Na4WSe4S (P-1, no. 2) by r²SCAN -> net magnetic moment 0.0 μB per atom
NbNi2Pd9 (P-3m1, no. 164) by r²SCAN -> net magnetic moment 0.0 μB per atom
Lu3ScV4Ge4 (P4mm, no. 99) by r²SCAN -> net magnetic moment 0.0 μB per atom
NiZrSe5 (C2/m, no. 12) by r2SCAN+rVV10 (remark: the magnetic order is undecided) -> net magnetic moment 0.0 μB per atom
BaLaV2O6 (P2) by r2SCAN+U -> net magnetic moment 0.0 μB per atom
Ru2IrO5 (C2/c) by r²SCAN -> net magnetic moment 0.0 μB per atom
NaLiCdSnS4 (Pc, no. 7) by r2SCAN+rVV10 -> net magnetic moment 0.0 μB per atom
MgMnN2 (I-4, no. 82) by r²SCAN -> net magnetic moment 0.0 μB per atom